Simulation summary

Crystal  Space group  Case  measured  Theory  Remark  Result
CMoNNb  P3m1  -  -  PET-OMat-S (machine-learned potential)  -  shear modulus (VRH average) 194.1 GPa; Young's modulus E in the Hill approximation 483.0 GPa; second-order elastic constant C11 533.2 GPa; second-order elastic constant C12 180.6 GPa; second-order elastic constant C13 180.5 GPa; second-order elastic constant C33 709.0 GPa
AuCs5O2Te  P4/mmm  uniaxial ε_[001] = +1.5%, ε⊥ = 0  -  DFT-PBEsol  -  strong-absorption onset (α = 10 μm⁻¹) 2.563 eV; reflectance (589 nm) 16.31 %; refractive index at 589 nm 2.353; k at 589 nm 0.058; refractive index at 193 nm 1.555; k at 193 nm 1.068
Bi6GeTe10  R-3m  (0001) plane strained biaxially by -3.6%, remaining dimensions unchanged  -  GFN1-xTB (tight binding)  -  strain energy per atom 38.37 meV/atom; average in-plane stress (tensile positive) -6.378 GPa
C10H6N2O2  P-1  -  -  rVV10  doubtful: the cell isn't fully relaxed  incompressibility 15 GPa
In5AlP4Sb2  Cm  -1% uniaxial strain along [010]  -  DFT (r2SCAN)  doubtful: the gap is so narrow that the bands may be crossed or inverted  calculated Eg^dir 0.095 eV
MoN4Na2Si  I-4  in the Na2GeMoN4 lattice  -  DFT (r2SCAN)  -  shear modulus (VRH average) 49.11 GPa; Young's modulus E in the Hill approximation 119.1 GPa; second-order elastic constant C11 137.8 GPa; second-order elastic constant C12 14.25 GPa; second-order elastic constant C13 51.40 GPa
Sc3Zn4  I4/mmm  -  -  DFT-PBEsol  -  density of states N(E) averaged over approximately EF ± 0.2 eV 0.870 states/eV per atom; shear modulus (VRH average) 46.85 GPa; Young's modulus E in the Hill approximation 117.4 GPa; second-order elastic constant C11 116.3 GPa; second-order elastic constant C12 48.19 GPa; second-order elastic constant C13 65.82 GPa
Hg4S3Sn2Te3  P3m1  -  -  mTASK  -  calculated Eg 0.00 eV
GeHfO4  Cmmm  -  -  DFT-PBEsol  -  minimum optical phonon frequency ω_min at the Γ point (imaginary modes negative) 132.0 1/cm; average high-frequency dielectric constant 4.688; direction-averaged n(0) 2.165
orthorhombic GeN2Zn  -  -  band gap = 3.3 eV (orthorhombic, direct)  RS-DDH  -  calculated Eg 3.30 eV
As3B4GaPSb  P1  -  -  DFT (r2SCAN)  -  direction-averaged hole mass mh (harmonic mean) 0.219 m0
AlCo2Ta2  P4/mbm  (001) in-plane biaxial strain of +3%  -  MS-B86bl  doubtful  strain energy per atom 19.02 meV/atom
Mo2RhCu5  Amm2  -  -  PET-OMat-S (machine-learned potential)  -  minimum optical phonon frequency ω_min at the Γ point (imaginary modes negative) 60.38 1/cm
GaMg3Sn4  Pmmm  -  -  DFT (r2SCAN)  -  formation enthalpy -0.01 eV/atom
CdPbSe2  P6_3mc  -  -  DFT (r2SCAN)  -  unit cell dimension a 4.247 Å; lattice parameter c 15.65 Å; density ρ 6.490 g/cm^3; avg. NN distance rNN 2.722 Å; smallest first-neighbour distance of cadmium 2.666 Å; longest Cd–X distance (X = first-shell neighbor) 2.670 Å
GaMgNi  I4mm  -  -  DFT (r2SCAN)  -  second-order elastic constant C13 65.27 GPa; second-order elastic constant C33 108.3 GPa; second-order elastic constant C44 79.69 GPa; ν (Hill average) 0.270; longitudinal sound speed in the polycrystalline material 5.125 km/s; transverse elastic wave velocity in the polycrystal 2.875 km/s
GeO4Ru  Cmmm  -  -  LDA (VWN)  doubtful: the average over energy may be far from the value at the Fermi level itself, and can even change the other way  density of states N(E) averaged over approximately EF ± 0.2 eV 0.601 states/eV per atom
TiMoS3Se  R3m  -  -  HSE06+D3(BJ)  -  calculated Eg 0.00 eV
ordered Hf0.5Zr0.5Fe2  F-43m  uniaxial strain ε = -1% along [001]  -  DFT-PBEsol  -  density of states N(E) averaged over approximately EF ± 0.2 eV 0.878 states/eV per atom; near-EF spin polarization -16.52 %; largest on-site spin moment 1.688 Bohr magnetons; E_MCA (positive: easy axis, negative: easy plane) -0.010 meV/atom; magnetocrystalline anisotropy constant K (K > 0 for an easy axis) -0.116 MJ/m³; μ_orb of the most magnetic element 0.050 Bohr magnetons
CoInSc2  P4/mmm  -  -  PBEsol+DMFT  -  calculated Eg 0.00 eV
chalcopyrite GaLiSe2  -  -  -  DFT-PBEsol  -  CBM effective mass 0.23 m0
brownmillerite Sr2In2O5  Ima2  -  -  hybrid DFT (HSE06)  -  calculated Eg^dir 2.300 eV
CrAg3Te4  Imm2  -  -  DFT (r2SCAN)  -  density ρ 6.244 g/cm^3; avg. NN distance rNN 2.684 Å; unit cell dimension a 8.549 Å; b-axis lattice constant 8.945 Å; lattice parameter c 12.32 Å
Co3CuTa2  R-3m  -  -  DFT-PBEsol  -  formation enthalpy -0.15 eV/atom